| Compound | Symmetry | Theory | Result |
|---|---|---|---|
| Fe6CN | R-3 | DFT (r2SCAN) | closest Fe–C contact distance 1.93 angstrom; closest Fe–N contact distance 1.93 angstrom |
| VW2Se4S2 | P3m1 | r2SCAN+rVV10 | density ρ 7.27 g/cm^3 |
| Pt2TaGa | P4/mmm | DFT (r2SCAN) | electronic density of states at the Fermi level N(EF) 0.74 per eV per atom |
| Cu2ZnSiS4 | Pmn21 | DFT (r2SCAN) | magnitude of e²qQ/h at the Zn site 4.37 MHz; highest Zn NQR frequency 1.27 MHz; main component Vzz of the EFG tensor at Si 0.31 ×10²¹ V/m²; ηQ(Si) 0.05 |